formula & symmetry & case & functional & result \\
\hline
Y₂O & #164 & fixed Sc₂O cell & DFT-PBEsol & bulk elastic modulus 187 GPa \\
NbWFe₂Co₈ & #115 & (100) plane strained biaxially by +1.5% & DFT-PBEsol & density of states N(E) averaged over approximately E_F ± 0.4 eV 1.312 states/eV per atom; near-E_F spin polarization -50.53 %; largest atomic spin magnetic moment 2.650 Bohr magnetons; strain energy 6.471 meV per atom; mean in-plane stress σ_∥ (positive = tensile) 5.948 GPa \\